Computed values

GaSbTe3 (space group Cc, monoclinic) was studied in PET-OMAD-S (machine-learned potential), where its Hill-averaged shear modulus G_H equals 12.06 GPa, its modulus of elasticity (Hill average) equals 30.47 GPa, its Poisson's ratio (Voigt–Reuss–Hill average) equals 0.264, its polycrystalline longitudinal sound velocity equals 2.522 km/s, its polycrystalline transverse sound velocity equals 1.429 km/s and its Debye temperature Θ_D from the average sound velocity equals 148.6 K.